| crystal | system | theory | remark | shortest O–La bond [Å] | largest bond length d(O–La) [Å] | substrate–adsorbate bond distance d(O–Ta) [Å] |
|---|---|---|---|---|---|---|
| hydroxylated h-La2O3(0001) with 10.0 OH nm⁻² | surface O atom (bonded to 2 La, and to Ta of the adsorbate; 0.2 Å below the adsorbate-free surface's top heavy atom) beside the adsorbed product of the step O-Ta(NtBu)(NEt2)2* + H2O → O-Ta(NtBu)(NEt2)(OH)* + HNEt2 (earlier: Ta(NtBu)(NEt2)3 binds at O-H and loses NEt2 as HNEt2), coverage 0.83 × 10¹⁴ cm⁻² | r2SCAN+rVV10 | one of several forms of this termination; the surface is metastable, as it has a lower form; the product may have lower forms | 2.43 | 2.59 | 1.89 |